clean Pt(111), one impact of a neutral 6.8 eV Xe atom, incidence angle 30° from the surface normal, impact parameters 1.18 and 1.58 Å to two top-layer Pt atoms, slab at 0 K
functional: r2SCAN molecular dynamics
remark: not checked against measurements; one trajectory, not a mean
kinetic energy of the reflected Xe: 2.59 eV
share of its energy that the reflected Xe keeps: 38.1 %
exit angle of the reflected Xe (from the normal): 49 degrees
scattering angle of the reflected Xe (from its incident direction): 104 degrees